Simulation summary

Task: estimate the MACE-MPA-0 (machine-learned potential) result for Bi1 Fe2 Sb1 Ta2 in P-4m2, tetragonal.
Answer: mixing enthalpy with respect to F-43m TaFeSb and F-43m TaFeBi -0.674 meV per atom